First-principles data

crystal  space group  functional  result
Mn2Pd3  I4/mmm  r2SCAN  magnetization μ_0M (r2SCAN) 0.00 T
L10 MnPd  P4/mmm  r2SCAN  magnetization μ_0M (r2SCAN) 0.00 T
CoZn₃  #139  r2SCAN  magnetization μ_0M (r2SCAN) 0.24 T
Ni₄Ir  #139  r2SCAN  magnetization μ_0M (r2SCAN) 0.73 T; self-consistent anisotropy field B_a at the r2SCAN level -4.7 T; upper bound on the magnetic energy product calculated self-consistently with r²SCAN 0 kJ/m³; self-consistent r2SCAN magnetic hardness parameter 0.00
Mn₃Co  #63  r2SCAN  magnetization μ_0M (r2SCAN) 1.01 T
Fe₆CoSi  #123  r2SCAN  magnetization μ_0M (r2SCAN) 2.17 T; self-consistent anisotropy field B_a at the r2SCAN level 0.3 T; upper bound on the magnetic energy product calculated self-consistently with r²SCAN 491 kJ/m³; self-consistent r2SCAN magnetic hardness parameter 0.28
Fe₆CoGe  #166  r2SCAN  magnetization μ_0M (r2SCAN) 2.12 T; self-consistent anisotropy field B_a at the r2SCAN level 1.0 T; upper bound on the magnetic energy product calculated self-consistently with r²SCAN 890 kJ/m³; self-consistent r2SCAN magnetic hardness parameter 0.48
Fe₁₁Co₅  #123  r2SCAN  magnetization μ_0M (r2SCAN) 2.48 T